{"formula": "Ge₃Bi₂Se₂Te₄", "sg": "R3m, rhombohedral", "xc": "rev-vdW-DF2", "D(E) averaged from about 0.4 eV below to about 0.4 eV above E_F [states/eV per atom]": 0.245}
{"formula": "Pd₂SnS₆", "sg": "C2/m, monoclinic", "case": "cell parameters taken from Pd₂GeS₆", "xc": "r2SCAN+D3(BJ)", "calculated min. direct gap [eV]": 1.090}
{"formula": "ordered Hf₀.₅Zr₀.₅PtPd₂", "sg": "P4/mmm, tetragonal", "case": "under biaxial strain of -0.8% in the (110) plane", "xc": "r2SCAN", "length of lattice vector a [Å]": 5.626, "c-axis length [Å]": 4.005, "ρ [g/cm3]": 14.22, "average nearest-neighbor distance [Å]": 2.806, "minimum first-shell distance around Pt [Å]": 2.811, "longest Pt–neighbour distance in the first coordination sphere [Å]": 2.834}
{"formula": "ordered CuGaSe₀.₅Te₁.₅", "sg": "Fmm2, orthorhombic", "xc": "HSE06", "calculated bandgap [eV]": 0.6}
{"formula": "ordered LuSc₃Sb₀.₅As₃.₅", "sg": "Imm2, orthorhombic", "case": "ε_[010] = -1%, uniaxial", "xc": "PBEsol", "strain energy per atom [meV per atom]": 1.259, "σ (uniaxial, tension positive) [GPa]": -2.008}
{"formula": "Pb₂SnNb₃O₉", "sg": "Cmmm, orthorhombic", "case": "+1.12% shear deformation between [100] and [001]", "xc": "PBEsol+DMFT", "largest screened d-shell local moment in the paramagnetic phase [μ_B]": 0.191, "max. d-shell μ_inst [μ_B]": 1.488, "effective mass enhancement": 1.183}
{"formula": "CH3GeNO", "sg": "Pnma", "xc": "PBEsol", "hole eff. mass (directional harmonic avg.) [m_e]": 2.552}
{"formula": "TaRh", "sg": "P4/mmm, tetragonal", "xc": "PBEsol", "D(E) averaged from about 0.2 eV below to about 0.2 eV above E_F [states/eV per atom]": 0.726, "⟨v_F⟩ [10⁵ m/s]": 6.448, "modulus of rigidity (Hill average) [GPa]": 94.49, "Young's modulus (Voigt–Reuss–Hill average) [GPa]": 253.1, "single-crystal elastic constant C11 [GPa]": 426.4, "single-crystal elastic constant C12 [GPa]": 155.9}